First-principles data

BN, recoiling B atom, hexagonal BN structure, bonded to 3 N, 192-atom cell at 0 K, at r2SCAN+rVV10's lattice, kicked about 3° off [0001], 88° from pointing at a bonded neighbour, on a line that passes 0.2 Å from the N atom 3.2 Å ahead; r²SCAN molecular dynamics (remark: not checked against measurements); stored energy E<sub>stored</sub> of the relaxed displacement damage from a primary knock-on atom of 39.1 eV 9.33 eV; stored energy E<sub>stored</sub> of the relaxed displacement damage from a primary knock-on atom of 42.8 eV 9.33 eV